Calculated properties

formula & symmetry & system & method & remark & result \\
\hline
VWS₂Se₂ & P3m1, #156 & - & optB88-vdW & doubtful: it includes the strain energy of another functional's geometry & formation energy from the elements -0.7 eV per atom \\
CrV₇ & I4/mmm, #139 & - & DFT-LDA & - & density of states within about 0.2 eV of the Fermi energy 1.609 states/eV per atom \\
FeLiBr₂I₂ & C2, #5 & (001) biaxial strain, ε∥ = +1.5%, ε⊥ = 0 & r²SCAN & doubtful & hole eff. mass (directional harmonic avg.) 2.164 m₀ \\
KNbO3 & P4mm & - & r²SCAN0 & - & calculated electronic band gap 4.0 eV \\